Simulation summary

[HSE06 hybrid DFT] monoclinic HfO2 (space group P21/c), Ir on Hf's site, charge 0, spin 1/2, about C1 symmetry, nucleus: O with 1 Ir at 1.94 Å and 2 Hf at 2.06 to 2.16 Å, 1.94 Å from the atom with the most spin: isotropic ¹⁷O hyperfine coupling a = -7.17 MHz, axial ¹⁷O hyperfine coupling b (A∥ = a + 2b) = -13.7 MHz, quadrupole coupling eQVzz/h of ¹⁷O = -5.62 MHz, field-gradient asymmetry η = 0.62, net spin on the atom (in its Voronoi cell) = 0.076 electrons, net s spin on the atom (in its PAW sphere) = 0.001 electrons
[DD-PBE0 on HSE06 geometries] m-zirconia, Y substituting for Zr neighboring Y substituting for Zr, charge -1, spin 1/2, about C1 symmetry, nucleus: O with 3 Zr at 2.06 to 2.17 Å, 2.69 Å from the atom with the most spin (remark: this charge is never the stable one): isotropic ¹⁷O hyperfine coupling a = -13.3 MHz, axial ¹⁷O hyperfine coupling b (A∥ = a + 2b) = -13.9 MHz, quadrupole coupling eQVzz/h of ¹⁷O = -1.63 MHz, net spin on the atom (in its Voronoi cell) = 0.082 electrons
[r²SCAN on HSE06 geometries] sapphire (alumina), Bi substituting for Al, charge -1, spin 1/2, about C3 symmetry, nucleus: O with 3 Al at 1.81 to 1.91 Å and 1 Bi at 2.14 Å, 2.14 Å from the atom with the most spin, mean of 3 alike (remark: in a test radical the isotropic part was over 25% off the all-electron value): isotropic ¹⁷O hyperfine coupling a = -0.95 MHz, axial ¹⁷O hyperfine coupling b (A∥ = a + 2b) = -3.75 MHz
[DD-PBE0 on HSE06 geometries] ordered Hf0.5Zr0.5O2 (space group Pc), N substituting for O neighboring Sc substituting for Hf, polar orthorhombic phase, Hf and Zr in alternate (001) planes, charge +3, spin 1/2, on the O site with 2 Hf and 1 Zr at a mean 2.11 Å, about C1 symmetry, nucleus: O with 2 Hf at 2.12 to 2.21 Å and 2 Zr at 2.14 to 2.30 Å, 2.53 Å from the atom with the most spin: isotropic ¹⁷O hyperfine coupling a = -5.31 MHz, axial ¹⁷O hyperfine coupling b (A∥ = a + 2b) = -3.28 MHz, quadrupole coupling eQVzz/h of ¹⁷O = -1.33 MHz, net spin on the atom (in its Voronoi cell) = 0.018 electrons